Computed values

cubic Ga1 Mn2 V1 (Fm-3m, no. 225), Ga–V exchange defect, charge: 0 by r2SCAN -> formation energy of a close antisite pair 0.18 eV
rhombohedral Au1 F6 K1 (R-3m, no. 166), (11-20) surface plane, outermost layer 2 F, subsurface KAuF2 by r2SCAN -> isotropic surface stress f (tensile positive) 0.2 N/m